Simulation summary

With MACE-MPA-0 (machine-learned potential), we obtain for the Mo-Al compound Mo3Al [Immm] a ΔHf of -0.11 eV atom⁻¹.

Calculations on the Ti-Co-Al compound TiCoAl2 [P4/mmm] with r²SCAN yield a ΔHf of -0.39 eV atom⁻¹.

With rev-vdW-DF2, we obtain for Ti2Mo2GeSi [P4mm] (remark: doubtful: it includes the strain energy of another functional's geometry) a ΔHf of -0.41 eV atom⁻¹.

Calculations on Mn2Al2SiGe [Imma] with r²SCAN yield a ΔHf of -0.25 eV atom⁻¹.

With DFT-LDA, we obtain for Ag2MgGeTe4 [I-4] a ΔHf of -0.11 eV atom⁻¹.

Calculations on Fr2TlInBr6 (francium thallium indium bromide) [Fm-3m] with HSE yield a ΔHf of -1.41 eV atom⁻¹.

Calculations on BeCdSn2As4 (beryllium cadmium tin arsenide) [I-4] with PET-OMAD-S (machine-learned potential) yield a ΔHf of -0.11 eV atom⁻¹.

Calculations on rhombohedral PrNiO3 with r²SCAN (remark: doubtful: the cells may be in different spin or electronic states, so their differences needn't come from the stated change) yield a ΔHf of -2.53 eV atom⁻¹.

With rVV10, we obtain for TiHf3S5Se3 [P3m1] a ΔHf of -1.46 eV atom⁻¹.

Calculations on the Ca-Ni-Ga compound CaNiGa2 [Cmcm] with SevenNet-0 (machine-learned potential) yield a ΔHf of -0.52 eV atom⁻¹.

Calculations on CoPtSi4 [P4/mmm] with r²SCAN yield a ΔHf of -0.44 eV atom⁻¹.

With GGA-PBEsol, we obtain for MgAgCl3 [R-3] a ΔHf of -1.31 eV atom⁻¹.

Calculations on the Mg-Sc-Zr compound MgScZr [I4mm] with PET-MAD-S 1.6 (machine-learned potential) yield a ΔHf of -0.02 eV atom⁻¹.

In the lab, ZnGeP2 (I-42d) shows a formation enthalpy of -96.7 kJ/mol. Calculations on chalcopyrite ZnGeP2 [I-42d] with WC (remark: doubtful: it includes the strain energy of another functional's geometry) yield a ΔHf of -0.22 eV atom⁻¹.

With r²SCAN, we obtain for TaTi3Ge2 [I4mm] a ΔHf of -0.56 eV atom⁻¹.

With HSE, we obtain for Ga3Al2AsSb4 [Imm2] a ΔHf of -0.30 eV atom⁻¹.

With SevenNet-l3i5 (machine-learned potential), we obtain for AlGaSb2O8 [P2] a ΔHf of -1.82 eV atom⁻¹.

With PET-OMat-S (machine-learned potential), we obtain for elpasolite Cs2NaScBr6 a ΔHf of -1.91 eV atom⁻¹.

Calculations on the Ti-Al-Rh compound Ti2AlRh [P4/mmm] with r²SCAN yield a ΔHf of -0.60 eV atom⁻¹.

Calculations on In4GaN3As2 [R3m] with GGA-PBEsol yield a ΔHf of 0.16 eV atom⁻¹.

With GGA-PBEsol, we obtain for Pb6CdSTe6 [R3m] a ΔHf of -0.37 eV atom⁻¹.

With SCAN, we obtain for ordered Mg0.25Cd0.75S [P-43m] (remark: doubtful: it includes the strain energy of another functional's geometry) a ΔHf of -1.00 eV atom⁻¹.

Calculations on Cs3KAuI2Cl [Pm] with r²SCAN+D4 yield a ΔHf of -1.56 eV atom⁻¹.

Calculations on Ga5Al2NAs6 [R3m] with r²SCAN yield a ΔHf of -0.37 eV atom⁻¹.